single Rh adatom at an A-type step on Rh(111) with Zn in every other edge site
functional: transition-state theory on r2SCAN+rVV10 with PBEsol's prefactor
remark: this method missed its lab check on barriers; the slab's magnetism may be an artefact; the added element's arrangement is assumed
rate per path of hopping on the terrace (25 °C): 6.6e+09 s⁻¹
rate per path of hopping on the terrace (100 °C): 2.1e+10 s⁻¹
rate per path of hopping on the terrace (250 °C): 7.7e+10 s⁻¹

Hf(MeCp)2Me(OMe) adsorbed on hydroxylated anatase TiO2(001), with 4.7 terminal OH per nm², coverage 0.39 per nm², intact
functional: r2SCAN+rVV10
remark: the real surface's reconstruction is left out
shortest hydrogen bond (O-H···O, from the surface's H to the acceptor): 1.40 Å
largest change in Hf-O bond length on adsorption: 0.108 Å
largest change in Hf-C bond length on adsorption: -0.046 Å
largest change in C-O bond length on adsorption: 0.038 Å